Al(iPr-amd)(CH3)2 adsorbed on Al/Cu-terminated η2-CuAl(001) (axes b < c < a), iPr-amd: N,N'-diisopropylacetamidinate by rev-vdW-DF2 => shortest bond from adsorbate C to surface Al 2.08 Å, shortest bond from adsorbate N to surface Al 2.02 Å, longest Al-C bond length within the adsorbate 2.50 Å, C-C bond length within the adsorbate 1.53 Å, longest Al-N bond length within the adsorbate 2.01 Å, longest C-N bond length within the adsorbate 1.58 Å